We ran r²SCAN+rVV10 on the etch step (*Ge)(*GeH)(*Si)Si(OH) + HF(g) + H2O(g) → (*Ge)(*GeH)SiF(OH) + *SiH + H2O(g) (HF breaking the Si-Si back bond, with H2O as the proton's relay) on Si₀.₅Ge₀.₅(100) with coadsorbed OH (on every dimer Si) and H (on every dimer Ge) in an alternating-side pattern along the row (at the Si that starts bonded to O at 1.66, Si at 2.36, Ge at 2.40 and Ge at 2.47 Å, whose 2.36 Å bond breaks, 1.22 nm² cell) (remark: one random arrangement of the alloy; other bonds change too) and found that its Δμ⊥ per cell (outward positive, post-step minus pre-step surface, any gas product gone) is -0.08 e Å. We ran TASK on an oxygen vacancy near the a-Al₂O₃/β-Ga₂O₃(2̄01) interface (1.1 Å into the amorphous Al2O3 from interface 1) (remark: one site in one model; a metastable level in HSE06; a lower structure may be missing; the same calculation in HSE06 missed its lab check) and found that its (+2/+1) trap energy level above the β-Ga₂O₃ valence band (ET − EV) is 3.33 eV. When a short-circuited SrRuO₃/BaTiO₃/SrRuO₃ (001) capacitor with a tetragonal P4mm film and SrO-terminated electrodes (17 cation planes thick, ending in TiO2, at -2.2% biaxial strain, cubic perovskite SrRuO3 strained to fit the film, abrupt single-domain model) is calculated with PBEsol on r²SCAN+rVV10 geometries (remark: the same calculation in HSE06 missed its lab check; sensitive to spin; a band edge is near the Fermi level in r2SCAN+rVV10, so carriers may spill into the film), the electron barrier height for polarization directed away from the interface is 1.06 eV, the φBn at the interface where P points from the film into the electrode is -0.08 eV, the p-type SBH (polarization away from the interface) is 0.79 eV and the hole barrier Φh at the interface with positive bound polarization charge is 1.93 eV. We ran r²SCAN ΔSCF on r²SCAN+rVV10 geometries on a C atom (in C5MoO5; bonded to O, and to 3 Ir of the surface) of reacted Mo(CO)6 (split into C5MoO5 (on Ir and O) and CO (on Ir)) on Ir(111)-(2×2) with 0.25 ML of O in fcc sites (coverage 0.98 per nm²) (remark: not checked against measurements; other products may be lower) and found that its C 1s core-level shift (work function of the adsorbate-free surface added) with respect to C bound to O and Mo in gaseous molybdenum hexacarbonyl is -2.13 eV, its initial-state part of the C 1s shift (relative to C bonded to O and Mo in gaseous hexacarbonylmolybdenum, after adding the adsorbate-free surface's work function) is 0.91 eV and its final-state (screening) part of the C 1s shift (relative to C bonded to O and Mo in gaseous hexacarbonylmolybdenum, after adding the adsorbate-free surface's work function) is -3.04 eV. We ran a mean-field microkinetic model on r²SCAN+rVV10//rev-vdW-DF2 (worse than guessing on published processes) on thermal ALD of Ru on Ru(0001) from Ru(PhEt)(chd), then O3, then H2 (doses: 10 Pa for 2 s then 100 Pa for 10 s then 100 Pa for 10 s, with 5 s purges, PhEt: ethylbenzene, chd: 1,3-cyclohexadiene) (remark: this model missed its lab check; the model has no sink for the precursor's carbon, so any that stays limits growth; self-limited growth) and found that its net Ru atom uptake per ALD cycle at 200 °C is 2.4 atoms/nm², its net Ru atom uptake per ALD cycle at 300 °C is 2.5 atoms/nm² and its net Ru atom uptake per ALD cycle at 400 °C is 2.3 atoms/nm². We ran HSE06 (partly with r²SCAN force constants) + T-matrix and Boltzmann transport on interstitial N in diamond cubic Si (space group Fd-3m) (charge +1, no free-carrier scattering, 1e20 defects/cm³, 300 K, relaxation-time approximation) (remark: the same calculation in r2SCAN missed its lab check on dopants that give free carriers; from a small supercell, whose images affect the defect strongly) and found that its vibrational frequency below which modes carry 50% of the phonon heat flux is 1.5 THz and its MFP below which phonons contribute 50% of the lattice thermal conductivity is 1400 nm. When the polar dissociation of an isolated SiH₂(NH₂)₂ molecule to SiH₂(NH₂)⁺ and NH₂⁻ by electron impact is calculated with ωB97M-V//ωB97X-D3(BJ) (remark: not checked against measurements), the thermochemical threshold at 0 K is 10.51 eV. When the reaction Al-O + NH3 → Al-NH2 + H-O of one molecule with one Al-O bond in a-Al₂O₃ (at one 1.75 Å bond picked for a low product, with the attacked Al bonded to 4 O, and the leaving O to 2 Al at an angle of 141° to the bond, in the product) is calculated with r²SCAN+rVV10 (remark: a learned potential made the glass; other bonds change too; the molecule splits at another bond first; the attacked bond doesn't fully break), the net atomic charge on the attacked Al (Bader) is 2.48 e, the net atomic charge of the leaving O from Bader analysis is -1.50 e, the AIM charge on the nitrogen atom from the reactant molecule is -1.72 e and the partial charge (Bader) on the transferred H is 0.64 e. We ran r²SCAN+rVV10 on wurtzite AlN with Ga on 16.7% of the cation sites and Gd on 16.7% of the cation sites (stress-free, one quasi-random Al32Ga8Gd8N48 cell) (remark: this method missed its lab check) and found that its thickness-extensional coupling factor squared, k_t² is 6.7 %. When the ISF lying in the (111) plane of silicon carbide (SiC) (space group F4̄3m, #216) (under 3% compressive strain along the plane's normal, counting the work against that constant stress) is calculated with DFT (r2SCAN) (remark: not checked against measurements), the fault energy per unit area is 45.7 mJ/m². When the CH₃NCH(O)O adsorbate on Cu(111) is calculated with r²SCAN+rVV10//rev-vdW-DF2 (remark: the same calculation in rev-vdW-DF2 missed its lab check; some starts fell apart, so it may be short-lived), the formation energy relative to CH₄(g), NH₃(g), H₂O(g) and H₂(g) is 3.96 eV. We ran ωB97X-D3(BJ) on gaseous GaF3(thf)⁺ (doublet, in loosely held pieces, cation of: trifluoro(tetrahydrofuran)gallium) and found that its E_ZPE is 3.315 eV. We ran hybrid DFT (HSE06) on one added water molecule (whole or as two hydroxyls) in amorphous In-Ga-Zn oxide (In:Ga:Zn = 1:4:1) (at a site beside a void where it rests at charge 0 as two hydroxyls, with O bonded to Ga at 1.84 Å, Zn at 2.09 Å, and O bonded to In at 2.21 Å, In at 2.26 Å, In at 2.44 Å) (remark: a learned potential made the glass; not checked against measurements, and a related check on crystals missed; one site in one model) and found that its energy difference ΔE (two hydroxyls minus intact molecule) is -0.91 eV. We ran CCSD(T)//ωB97X-D3(BJ) on gaseous Ga(OSiH3) (name: (siloxo)gallium) (remark: not checked against measurements) and found that its first vertical ionization energy is 10.16 eV and its adiabatic IE is 9.72 eV. We ran r²SCAN + T-matrix and Boltzmann transport on a H substitutional in diamond (carbon) (charge +1, H relaxed off the site, no free-carrier scattering, 1e20 defects/cm³, 300 K, relaxation-time approximation) (remark: this method missed its lab check on dopants that give free carriers) and found that its vibrational frequency below which modes carry 50% of the phonon heat flux is 5.8 THz and its MFP below which phonons contribute 50% of the lattice thermal conductivity is 1200 nm. We ran ωB97M-V//ωB97X-D3(BJ) on the gas-phase dissociation Nb(OMe)2⁻ → Nb(OMe)⁻ + OCH3 (remark: not checked against measurements) and found that its dissociation energy D_0 is 4.99 eV.